{"compound": "wurtzite indium(III) phosphide", "space_group": "#186", "system": "-0.75% uniaxial strain along [1-100]", "method": "GFN1-xTB (tight binding)", "frequency of the lowest Γ-point optical mode (negative values denote imaginary frequencies) [cm^-1]": 45.67}
{"compound": "HfZr3C4", "space_group": "#139", "method": "r²SCAN", "near-Fermi-level density of states (DOS, window half-width ≈ 0.2 eV) [states/eV per atom]": 0.123}